{"formula": "geikielite (magnesium titanium trioxide)", "case": "same cell size and shape as MgGeO3", "xc": "rigid-ion Morse (force field)", "arithmetic mean of the Voigt and Reuss shear moduli [GPa]": 97.71, "Hill-averaged Young's modulus [GPa]": 256.0, "C11 [GPa]": 399.7, "C12 [GPa]": 179.1, "C13 [GPa]": 133.6, "C33 [GPa]": 342.3}
{"formula": "Fe6CoPt", "sg": "P4/mmm", "xc": "DFT-PBE", "net magnetization [μB/atom]": 2.29}